DFT results

* bare monoclinic ZrO2(-111), surface Zr atom (bonded to 6 O, and to C of the adsorbate; 0.9 Å below the adsorbate-free surface's top heavy atom) beside intact adsorbed ZnEt2, coverage 0.75 per nm²: r²SCAN+rVV10 shortest Zr–O bond 2.03 Å, longest Zr–O bond 2.36 Å, length of the Zr-C bond to the adsorbed species 2.82 Å